Computed values

crystal; space group; system; method; remark; result; lab value
triclinic SbAsCl5F3; P-1; -; r2SCAN+D4; -; "density 2.93 g/cm³; energy above competing phases 41 meV/atom"; -
trigonal Mg4ThAs4; P-3m1; -; r2SCAN+rVV10; -; magnetic moment 0.0 μB per atom; -
LiInO2; P41212; -; r²SCAN; -; magnetic moment 0.0 μB per atom; -
monoclinic nickel(III) oxyhydroxide; C2/c; -; r2SCAN+U; the magnetic order is undecided; "largest atomic moment 1.67 μB; magnetisation 0.34 T; lead of parallel spins over the best other order 0.0 meV per magnetic atom"; -
rhombohedral ordered CdTe0.6Se0.4; R3m; -; r2SCAN+D3; -; formation energy -0.6 eV per atom; -
rhombohedral Mo3Na5S8; R3m; -; r²SCAN; -; "density 3.78 g/cm³; cohesive energy 3.91 eV/atom"; -
monoclinic mercuric peroxide; C2/m; -; r2SCAN+rVV10; -; formation energy 0.0 eV per atom; -
hexagonal CoSc2LiSi2; P-62m; -; PBEsol, Reuss's bound at 300 K; -; Reuss bulk modulus at 300 K by PBEsol 96 GPa; -
CsAg3S2; C2/m; -; GGA-PBE; -; formation energy -0.4 eV per atom; -
monoclinic BaYBO6C; P21/m; -; r²SCAN; -; bulk modulus 80 GPa; -
Ba2CrF6; P-1; -; GGA-PBEsol; -; volume 15 Å³ per atom; -
Ca2CoFeO6; P21/c; -; GGA-PBE; -; "largest atomic moment 2.36 μB; magnetisation 0.50 T; size of the spin polarisation at Fermi level 48 %; lead of parallel spins over the best other order 4.5 meV per magnetic atom"; -
trigonal Na5KO3; P3m1; -; HSE; -; computed band gap 2.8 eV; -
KSc(SO4)2; P-3; -; an optimally tuned hybrid (PBE-based); -; "computed excess of the least direct gap over the band gap, by the optimally tuned hybrid 0.06 eV; tuned share of exact exchange at short range 40.8 %; spread of the Wannier function that it's tuned on 3.06 Å²"; -
TcAl2; P6422; -; r²SCAN; -; magnetic moment 0.0 μB per atom; -
orthorhombic EuPO2N; Cmc21; -; r2SCAN+rVV10; -; formation energy -2.4 eV per atom; -
Li2WO4-IV; C2/c; -; GGA-PBEsol; -; formation energy -2.3 eV per atom; Li2WO4 (hexagonal, R-3): formation enthalpy = -1603.7 kJ/mol, or -2.3745 eV/atom (298 K)
orthorhombic Fe2SrKO3F3; Pmma; -; r2SCAN+U; -; "largest atomic moment 3.80 μB; magnetisation 0.00 T; lead of parallel spins over the best other order -286 meV per magnetic atom"; -
monoclinic AgCs3Cl4; C2; -; r²SCAN; -; formation energy -1.8 eV per atom; -
tetragonal TiCrSbO6; P42nm; -; r2SCAN+U; -; bulk modulus 224 GPa; -
Cs2BaEuCl6; R3; -; GGA-PBE; -; formation energy -2.3 eV per atom; -
tetragonal BiOI; P4/nmm; gap: HSE06, wavelength: 589, thickness: 500; r2SCAN+rVV10 with independent particles and HSE06's gap; -; electronic permittivity by independent particles 6.98; -
KLaAuSb; F-43m; -; r2SCAN+rVV10; -; formation energy -0.8 eV per atom; -
cubic GaCu2Mg; Fm-3m; -; GGA-PBE; -; computed band gap 0.0 eV; -